## orthorhombic Zn2CaSiGe [Cmcm]
r2SCAN meta-GGA results
mean distance from Ge to its 5 nearest neighbours: 2.533 Å